First-principles data

With PET-OMat-S (machine-learned potential), we obtain for Rh2ZnB(110) (space group Cmcm) (8.4 Å thick film) a γ_surf of 1.81 J/m². With EAM (force field), we obtain for Fe3Co2(110) (space group P4/mmm) (7.9 Å thick film) a γ_surf of 1.69 J/m².